ZnF$_2$ adsorbed on the Mo(110) surface by rev-vdW-DF2 (remark: an adsorbate has partly split; some starts fell apart, so it may be short-lived) => shortest adsorbate-to-substrate Zn–Mo bond distance 2.64 Å, shortest adsorbate-to-substrate F–Mo bond distance 2.00 Å, longest zinc-fluorine bond length in the adsorbate 2.27 Å